Simulation summary

Formula	Symmetry	Functional	Lowest photon energy hν with α ≥ 10 μm⁻¹ [eV]	Reflectance (589 nm) [%]	RI at 589 nm	k at 589 nm	RI at 193 nm	k at 193 nm
LaAlPAs	Cm	B1WC	2.105	36.03	3.944	0.466	1.620	2.229